Simulation summary

V₃Cr₃Sn₂ (space group R32), 1 + 1 superlattice by HSE => electronic DOS in a window of about ±0.4 eV centered on the Fermi energy 0.455 states/eV per atom
Ni2Pd3Au (space group Cmmm) by r²SCAN => net magnetization 0.42 μB per atom
Ti2Ru3Bi2 (space group R3m) by MACE-MPA-0 (machine-learned potential) => elastic tensor component C44 52.89 GPa, maximum zone-centre vibrational frequency of the computational cell 217.3 cm^-1, Poisson's ratio νH in the Hill approximation 0.359, polycrystalline P-wave velocity 4.776 km s⁻¹, S-wave velocity of the polycrystalline material 2.240 km s⁻¹, Debye temperature derived from elastic moduli 287.0 K
Fe₂CoAl₂Ga₂ (space group Cmm2), 2 + 2 superlattice by r²SCAN => mean nearest-neighbour (NN) distance of gallium for a coordination number of 6 2.438 angstrom
HfSb₂ (space group P4/nmm) by MS-B86bl => E_form -0.39 eV per atom
Mg₂CoRhGa₃ (space group Cm), 1 + 1 superlattice by r²SCAN => D_calc 6.275 g/cm3, mean nearest-neighbour distance 2.480 angstrom, length of lattice vector b 3.735 angstrom, β (conventional cell) 112.4 degrees, mean nearest-neighbour (NN) distance of cobalt for a coordination number of 10 2.609 angstrom, mean nearest-neighbour (NN) distance of rhodium for a coordination number of 10 2.658 angstrom
Sr₂OTe (space group P4/nmm) by HSE (remark: doubtful: two programs disagree under PBEsol) => theoretical electronic band gap 2.84 eV
LuHBr₂ (space group P6₃/mmc) by LDA (remark: doubtful) => electron effective mass m* 0.71 m0
YSiGe (space group I-4m2), 1 + 1 superlattice by HSE => mean atomic volume 20.4 Å^3/atom
Sr₂LiAgIn₄Sn₂ (space group Amm2), 1 + 1 superlattice by r2SCAN+SOC => electronic DOS in a window of about ±0.4 eV centered on the Fermi energy 0.217 states/eV per atom
Ti₆WIr₅ (space group Cmmm) by SevenNet-0 (machine-learned potential) (remark: doubtful: it relaxed to a cell whose proportions differ from the given one's by over 8%) => mean atomic volume 15.3 Å^3/atom
CuAgCd₁₀ (space group P4/mmm), 2 + 2 superlattice by r²SCAN => electronic DOS in a window of about ±0.4 eV centered on the Fermi energy 0.340 states/eV per atom
ZnSiAsP (space group I2₁2₁2₁), 1 + 1 superlattice by HSE => mean atomic volume 20.3 Å^3/atom
CrFeNi8 (space group P4/m), 1 + 1 superlattice by GGA-PBEsol (remark: doubtful) => net magnetization 0.36 μB per atom
TaNb₂WGa₂ (space group P4mm), 1 + 1 superlattice by r²SCAN => D_calc 11.44 g/cm3, mean nearest-neighbour distance 2.793 angstrom, lattice constant a 3.392 angstrom, unit-cell edge length c 8.701 angstrom, mean nearest-neighbour (NN) distance of tantalum for a coordination number of 10 2.842 angstrom, mean nearest-neighbour (NN) distance of tungsten for a coordination number of 10 2.798 angstrom
YNiPtB₂C (space group Cmmm), 2 + 2 superlattice by HSE => theoretical electronic band gap 0.00 eV
Nb₂Ti₂MoWCo₂ (space group Pma2), 2 + 2 superlattice by GGA-PBEsol => theoretical electronic band gap 0.00 eV
ScAlTe₃ (space group Imm2), 1 + 1 superlattice by SevenNet-0 (machine-learned potential) => E_form -0.74 eV per atom
MnAl2Ge (space group P63/mmc) by EV93 => electronic DOS in a window of about ±0.4 eV centered on the Fermi energy 0.555 states/eV per atom
Ag₂SiTeSe₂ (space group Cmc2₁) by SevenNet-0+D3(BJ) (machine-learned potential) (remark: doubtful: it relaxed to a cell whose proportions differ from the given one's by over 8%) => E_form -0.16 eV per atom
YScC₃N₆ (space group P2₁/m), 2 + 2 superlattice by PET-OMAD-S (machine-learned potential) => mean atomic volume 11.6 Å^3/atom
RuInSn (space group P4/mbm), 1 + 1 superlattice by MACE-MPA-0 (machine-learned potential) => mean atomic volume 20.4 Å^3/atom
CoIr₂PdGe₄ (space group Pm) by SevenNet-l3i5 (machine-learned potential) => mean atomic volume 15.5 Å^3/atom
CsAg2IBrCl (space group Pmmn), 2 + 2 superlattice by r²SCAN => mean atomic volume 35.9 Å^3/atom